B2 LuIr (Pm-3m)
functional: OFR2
spin magnetic moment of Ir: 0.00 Bohr magnetons